Calculated properties

With r2SCAN+U+rVV10, we obtain for Ti2O3(NO3)2 (C2/m) an average volume per atom of 11 A^3/atom.

With r2SCAN meta-GGA, we obtain for MoAl4C3 (R3m) an average volume per atom of 12 A^3/atom.

With r2SCAN+U, we obtain for Cu₃Co₉O₁₆ (P4̄) a calculated bandgap energy of 0.2 eV.

Calculations on Ta₂MoN (P2₁/c) with r2SCAN meta-GGA yield a D_calc of 14.04 g/cm³, an energy relative to competing phases of 74 meV/atom, a cohesive energy of 7.30 eV/atom and an electronic density of states at the Fermi level N(E_F) of 0.43 per eV per atom.